DFT results

At the LAK on r2SCAN geometries level, an O atom (bonded to 1 In, 1 Ga and 1 Zn; 2.87 Å from the defect) at an O vacancy holding one H (charge -1; as H on metal; the missing O was bonded to 3 In and 1 Ga; nearest metals In at 1.6 Å, In at 1.8 Å, In at 2.2 Å, Zn at 3.5 Å and Ga at 3.6 Å) in amorphous InGaZnO4 (remark: such values missed their lab check; a learned potential made the glass; metals trap two of the electrons, and in HSE06 such forms are almost never as stable as charge +1) shows a C_Q(¹⁷O) of 3.53 MHz.